Computed values

O_i near the a-HfO2/a-In2O3 interface, d = 6.9 Å from interface 1 into a-In2O3, bonding: 2 O (q = +2), 4 In (q = -2) by HSE (remark: one site in one model; a metastable level; the glass itself may hold the carrier; its depth differs with its charge; this method missed its lab check; includes rebonding) -> mass-weighted displacement ΔQ between charge states +2 and +1 12.9 amu^½ Å
anatase titanium dioxide, substitutional manganese impurity at the titanium site, spin state with total moment 2 μB for defect charge +1 and 3 μB for defect charge 0 by DD-r2SCAN (remark: the same atoms are lower as another defect; the spin is unsure; may be a broken-symmetry spin state) -> mass-weighted displacement ΔQ between charge states +1 and 0 2.36 amu^½ Å, max. atomic displacement, +1/0 0.24 Å
w-aluminum nitride, substitutional phosphorus impurity at the aluminum site, net magnetization 1 μB (q = +1), 0 μB (q = 0), metastable geometry for q = +1 by r²SCAN (remark: one charge is never the lowest (negative U)) -> mass-weighted displacement ΔQ between charge states +1 and 0 2.57 amu^½ Å, max. atomic displacement, +1/0 0.52 Å
theta-alumina, substitutional magnesium impurity at the aluminum site, 6-fold O-coordinated Al site, mean distance 1.93 Å, total magnetic moment 1 μB for q = 0 and 0 μB for q = -1 by HSE -> mass-weighted displacement ΔQ between charge states 0 and -1 1.55 amu^½ Å, max. atomic displacement, 0/-1 0.17 Å
diamond (carbon), technetium at a substitutional site, spin state with total moment 2 μB for defect charge +1 and 1 μB for defect charge 0 by HISS -> mass-weighted displacement ΔQ between charge states +1 and 0 0.18 amu^½ Å, max. atomic displacement, +1/0 0.01 Å
interstitial O near the interface of HfO2/SiO2 on Si(001), 0.1 Å into the amorphous SiO2 from interface 2, the first interface of SiO2 with HfO2, bonded to 1 Hf + 1 O + 1 Si at charge 0, bonded to 1 Hf + 1 Si at charge -2 by HSE (remark: one site in one model; one charge is only metastable; its depth differs with its charge; this method missed its lab check; includes rebonding) -> mass-weighted displacement ΔQ between charge states 0 and -1 5.8 amu^½ Å
H interstitial close to the Si(001)/Si2N2O interface, 1.3 Å into the Si from interface 2, bonded to 2 Si at charge +1, bonded to 1 Si at charge -1 by HSE (remark: one site in one model; a metastable level; this method missed its lab check; includes rebonding) -> mass-weighted displacement ΔQ between charge states 0 and -1 7.1 amu^½ Å
zircon (ZrSiO4), vacancy on the silicon sublattice, spin state with total moment 1 μB for defect charge -3 and 0 μB for defect charge -4 by HSE (remark: one charge is never the lowest (negative U)) -> mass-weighted displacement ΔQ between charge states -3 and -4 3.27 amu^½ Å, max. atomic displacement, -3/-4 0.23 Å
zincite (zinc oxide), oxygen self-interstitial, spin state with total moment 1 μB for defect charge +1 and 0 μB for defect charge 0 by HISS -> mass-weighted displacement ΔQ between charge states +1 and 0 2.90 amu^½ Å, max. atomic displacement, +1/0 0.19 Å
diamond cubic silicon, tin at a substitutional site next to zinc at a substitutional site, spin state with total moment 0 μB for defect charge 0 and 1 μB for defect charge -1 by HISS -> mass-weighted displacement ΔQ between charge states 0 and -1 1.54 amu^½ Å, max. atomic displacement, 0/-1 0.09 Å
zinc-blende ZnSe (F-43m), Fe on Zn's site, net spin 5 μB at charge +1 and 4 μB at charge 0 by HISS -> mass-weighted displacement ΔQ between charge states +1 and 0 1.94 amu^½ Å, max. atomic displacement, +1/0 0.07 Å
wurtzite gallium nitride (P63mc), substitutional lithium impurity at the gallium site next to a substitutional zinc impurity at the gallium site, spin state with total moment 1 μB for defect charge -2 and 0 μB for defect charge -3 by HISS (remark: the pair isn't bound at some charges) -> mass-weighted displacement ΔQ between charge states -2 and -3 1.88 amu^½ Å, max. atomic displacement, -2/-3 0.19 Å
hexagonal La2O3 (P-3m1), interstitial O, net spin 0 μB at charge 0 and 1 μB at charge -1, in a metastable form at charge -1 by HISS (remark: one charge is never the lowest (negative U)) -> mass-weighted displacement ΔQ between charge states 0 and -1 2.73 amu^½ Å, max. atomic displacement, 0/-1 0.10 Å
monoclinic zirconia, substitutional iridium impurity at the zirconium site, spin state with total moment 0 μB for defect charge -1 and 1 μB for defect charge -2 by r²SCAN (remark: one charge is never the lowest (negative U)) -> mass-weighted displacement ΔQ between charge states -1 and -2 15.96 amu^½ Å, max. atomic displacement, -1/-2 1.08 Å
oxygen interstitial (O_i) in the vicinity of the monolayer MoS2/a-HfO2 interface, 0.1 Å into the monolayer MoS2 from interface 1, bonded to 1 S at charge 0, bonded to 1 H + 1 Hf at charge -2 by HSE06+D3(BJ) (remark: one site in one model; a metastable level; the defect moves or rebonds away from this site; this method missed its lab check; includes rebonding) -> mass-weighted displacement ΔQ between charge states -1 and -2 9.3 amu^½ Å
4H-SiC (P63mc), Mg on Si's site next to Ti on Si's site, on the hexagonal site of Si and the quasi-cubic site of Si, net spin 3 μB at charge +1 and 2 μB at charge 0 by DD-r2SCAN (remark: the spin is unsure; the pair isn't bound at some charges) -> mass-weighted displacement ΔQ between charge states +1 and 0 0.81 amu^½ Å, max. atomic displacement, +1/0 0.09 Å
rhombohedral perovskite lanthanum aluminate, substitutional iron impurity at the aluminum site, spin state with total moment 4 μB for defect charge +1 and 5 μB for defect charge 0 by HISS -> mass-weighted displacement ΔQ between charge states +1 and 0 2.08 amu^½ Å, max. atomic displacement, +1/0 0.13 Å
diamond-cubic germanium (Fd-3m), silicon at a substitutional site next to a vacancy, spin state with total moment 2 μB for defect charge -2 and 1 μB for defect charge -3 by HISS (remark: the spin is unsure; the pair isn't bound at some charges) -> mass-weighted displacement ΔQ between charge states -2 and -3 2.72 amu^½ Å, max. atomic displacement, -2/-3 0.14 Å
BN (F-43m), interstitial H, net spin 1 μB at charge 0 and 0 μB at charge -1, in a metastable form at charge -1 by HISS -> mass-weighted displacement ΔQ between charge states 0 and -1 0.89 amu^½ Å, max. atomic displacement, 0/-1 0.17 Å
vacant Al site close to the coherent, pseudomorphic Al0.5Ga0.5N/GaN(0001) interface, Ga-polar (0001) GaN/Al0.5Ga0.5N interface 1, 4.1 Å into the Al0.5Ga0.5N, site with 4 N bonds by HSE (remark: one site in one model; the defect moves or rebonds away from this site; not converged with the cell's size; this method missed its lab check; includes rebonding) -> mass-weighted displacement ΔQ between charge states +3 and 0 11.5 amu^½ Å
α-quartz GeO2 (P3121), interstitial H, net spin 0 μB at charge +1 and 1 μB at charge 0 by r²SCAN (remark: one charge is never the lowest (negative U)) -> mass-weighted displacement ΔQ between charge states +1 and 0 6.10 amu^½ Å, max. atomic displacement, +1/0 0.47 Å
InGaZnO4 (IGZO) (P2/m), substitutional silicon impurity at the gallium site next to fluorine in an interstitial position, ordered cation arrangement, net magnetization 1 μB (q = +1), 0 μB (q = 0), local-minimum rather than ground-state structure for q = 0 by r²SCAN (remark: the same atoms are lower as another defect; one charge would lose its carrier to a band) -> mass-weighted displacement ΔQ between charge states +1 and 0 7.60 amu^½ Å, max. atomic displacement, +1/0 0.78 Å
zinc-blende CdTe (F-43m), Pb on Cd's site, net spin 1 μB at charge +1 and 0 μB at charge 0 by HISS -> mass-weighted displacement ΔQ between charge states +1 and 0 3.21 amu^½ Å, max. atomic displacement, +1/0 0.11 Å
CaF2 (calcium fluoride) (Fm-3m), substitutional yttrium impurity at the calcium site, spin state with total moment 0 μB for defect charge +1 and 1 μB for defect charge 0 by DD-r2SCAN (remark: one charge is never the lowest (negative U)) -> mass-weighted displacement ΔQ between charge states +1 and 0 2.70 amu^½ Å, max. atomic displacement, +1/0 0.19 Å
an As vacancy near the interface of Al2O3 on Ga-terminated GaAs(001), 4.7 Å into the GaAs from interface 1, the upper cation-terminated (001) face of GaAs against Al2O3, at a site bonded to 4 Ga by HSE (remark: one site in one model; one charge is only metastable; a nearby site is lower; a lower state of another sort isn't counted; this method missed its lab check) -> mass-weighted displacement ΔQ between charge states +3 and +1 14.6 amu^½ Å
β-silicon nitride, substitutional aluminum impurity at the silicon site next to silicon on the nitrogen site, 3-fold Si-coordinated N site, mean distance 1.74 Å, total magnetic moment 1 μB for q = -1 and 0 μB for q = -2 by HSE (remark: one charge is never the lowest (negative U); the pair isn't bound at some charges) -> mass-weighted displacement ΔQ between charge states -1 and -2 2.35 amu^½ Å, max. atomic displacement, -1/-2 0.32 Å
quartz (silica) (P3221), substitutional fluorine impurity at the oxygen site next to a vacancy on the oxygen sublattice, net magnetization 0 μB (q = +3), 1 μB (q = +2), metastable geometry for q = +3 by HISS (remark: one charge is never the lowest (negative U); the pair isn't bound at some charges; an unsure charge correction) -> mass-weighted displacement ΔQ between charge states +3 and +2 5.03 amu^½ Å, max. atomic displacement, +3/+2 0.75 Å
monoclinic hafnium oxide, substitutional niobium impurity at the hafnium site next to a substitutional silicon impurity at the hafnium site, spin state with total moment 1 μB for defect charge +2 and 0 μB for defect charge +1 by HISS (remark: the same atoms are lower as another defect) -> mass-weighted displacement ΔQ between charge states +2 and +1 3.28 amu^½ Å, max. atomic displacement, +2/+1 0.21 Å
zinc-blende SiGe (F-43m), B on Ge's site next to a vacancy of Ge, an ordered alloy, net spin 0 μB at charge -1 and 1 μB at charge -2, in a metastable form at charge -1 by HISS (remark: the same atoms are lower as another defect; the spin is unsure; the pair isn't bound at some charges) -> mass-weighted displacement ΔQ between charge states -1 and -2 1.79 amu^½ Å, max. atomic displacement, -1/-2 0.28 Å
As vacancy near the HfO2/Ga-terminated GaAs(001) interface, 4.7 Å deep in GaAs, measured from interface 1 (upper cation-terminated (001) face of GaAs against HfO2), 4 Ga neighbours by HSE (remark: one site in one model; one charge is only metastable; this method missed its lab check) -> mass-weighted displacement ΔQ between charge states +3 and +1 14.6 amu^½ Å
HfSiO4 (hafnium silicate) (I41/amd), substitutional titanium impurity at the hafnium site, spin state with total moment 1 μB for defect charge -1 and 2 μB for defect charge -2 by HISS -> mass-weighted displacement ΔQ between charge states -1 and -2 2.20 amu^½ Å, max. atomic displacement, -1/-2 0.27 Å
c-indium oxide, substitutional mercury impurity at the indium site, 6-fold O-coordinated In site, mean distance 2.19 Å, total magnetic moment 0 μB for q = +1 and 1 μB for q = 0 by HSE -> mass-weighted displacement ΔQ between charge states +1 and 0 2.10 amu^½ Å, max. atomic displacement, +1/0 0.18 Å